{"formula": "Sc3KCs2F12", "sg": "No. 166", "xc": "DFT (r2SCAN)", "mean electron mass [m_e]": 5.00}
{"formula": "ordered CaZr0.25Ti0.75SiO5", "sg": "No. 2", "xc": "DFT (r2SCAN)", "mean electron mass [m_e]": 2.20}
{"formula": "TiNpNa2O6", "sg": "No. 99", "xc": "DFT (r2SCAN)", "mean electron mass [m_e]": 2.20}
{"formula": "BHSe", "sg": "No. 12", "xc": "r²SCAN+rVV10", "mean electron mass [m_e]": 0.44}
{"formula": "AlBaRbH6", "sg": "No. 216", "xc": "DFT (r2SCAN)", "mean electron mass [m_e]": 0.43}
{"formula": "NiMgLi2F6", "sg": "No. 146", "xc": "r²SCAN+U", "mean electron mass [m_e]": 30.00}
{"formula": "WYO4", "sg": "No. 5", "xc": "r²SCAN+U", "mean electron mass [m_e]": 2.80}
{"formula": "Ag2HgSiSeS3", "sg": "Cm", "xc": "DFT (r2SCAN)", "mean electron mass [m_e]": 0.19}